Calculated properties

crystal, symmetry, case, method, remark, highest phonon wavenumber at q = 0 (without LO–TO splitting) [cm^-1]
KSrI3, Cmcm, at 4 GPa, PBEsol, without LO-TO splitting, 176
V5RuGa2, P-4m2, -, PBEsol, without LO-TO splitting, 293